First-principles data

A neutral B atom on Al's site in H-covered AlN(0001) surface with (2×2) periodicity and N adatoms (1.00 nm² supercell) was studied in r2SCAN+rVV10 (remark: this method missed its lab check; includes a rearrangement of the surface; the dopant has lost some of that site's bonds), where its segregation energy from the fifth atomic layer to the top atomic layer (a site that bears an adatom) (negative if favourable) equals -0.11 eV and its segregation energy from the fifth atomic layer to the third atomic layer (negative if favourable) equals -0.28 eV.